DFT results

Within HSE06, Pb4RaSe5 [Immm, orthorhombic] is found to have a theoretical electronic band gap of 1.5 eV.
K2PoS2Ti [Cmcm, orthorhombic] was studied in HSE06, where its theoretical electronic band gap equals 1.1 eV.